First-principles data

| Crystal | System | Theory | Remark | Result |
|---|---|---|---|---|
| non-crystalline HfO2 with 6.7 surface OH groups per square nanometer | reaction [C2H3O2]* + Hf(NO3)4 → NO3* + [C2H3O2]Hf(NO3)3* at a full inhibitor layer of acetic acid (bound by AcOH + OH* → C2H3O2* + H2O; 6.7 per nm²), less one molecule per cell,, 1.19 nm² of surface per supercell | optB88-vdW//r²SCAN+rVV10 | not checked against measurements; from a constrained structure, not a true saddle; one patch of a glass that a learned potential made | ΔE‡ relative to the separated reactants 0.04 eV; activation energy from the adsorbed state 1.67 eV |
| amorphous WO3 with 4.1 OH/nm² (native-oxide model for W) after O-H* + MoOCl4 → O-MoOCl3* + HCl | H2 adsorbed, 1.46 nm² of surface per supercell | transition-state theory on rev-vdW-DF2//r²SCAN+rVV10 | not checked against measurements; one patch of a glass that a learned potential made; the precursor's own reaction is doubtful; the reference surface relaxed to a lower form | activation energy of non-dissociative desorption at 250 °C (Arrhenius) 0.02 eV; log10 of the rate coefficient for molecular desorption in s⁻¹ at 150 °C 12.7; log10 of the rate coefficient for molecular desorption in s⁻¹ at 250 °C 12.8; log10 of the rate coefficient for molecular desorption in s⁻¹ at 350 °C 12.8; log10 of the rate coefficient for molecular desorption in s⁻¹ at 450 °C 12.8 |
| non-crystalline Al2O3 with 7.2 surface OH groups per square nanometer | reaction C10H23OSi* + H2 → C10H24OSi + H* at a full inhibitor layer of (dimethylamino)dimethyl(octyl)silane (bound by SiMe2(nOct)(NMe2) + H* → SiC10H23* + C2H7N; 2.7 per nm²), 1.11 nm² supercell, gas pressure 10 Pa | transition-state theory on r²SCAN+rVV10 | this method missed its lab check on layers' densities and losses; crowded by its periodic images; includes a surface proton's move; one patch of a glass that a learned potential made; the loss may only thin the layer; the slab has a lower form | lg(r_net / s⁻¹) per site, competing pathways excluded, T = 150 °C -20.2; lg(r_net / s⁻¹) per site, competing pathways excluded, T = 250 °C -14.4; lg(r_net / s⁻¹) per site, competing pathways excluded, T = 350 °C -11.3; lg(r_net / s⁻¹) per site, competing pathways excluded, T = 450 °C -9.3 |
| pristine TiN(100) | reaction Ru(tmm)(CO)3 → Ru(tmm)(CO)2* + CO* (Ru(tmm)(CO)3 = tricarbonyl(trimethylenemethane)ruthenium) at a full inhibitor layer of CF3C2H4SH (bound by CF3C2H4SH → C3H4SF3* + ½ H2; 5.6 per nm²), 1.78 nm² supercell, gas pressure 10 Pa | transition-state theory on optB88-vdW//r²SCAN+rVV10 | not checked against measurements; from a constrained structure, not a true saddle; the final products' energy is unknown; with estimated vibrations | lg(r_net / s⁻¹) per site, competing pathways excluded, T = 150 °C -101.4; lg(r_net / s⁻¹) per site, competing pathways excluded, T = 250 °C -82.5; lg(r_net / s⁻¹) per site, competing pathways excluded, T = 350 °C -69.6 |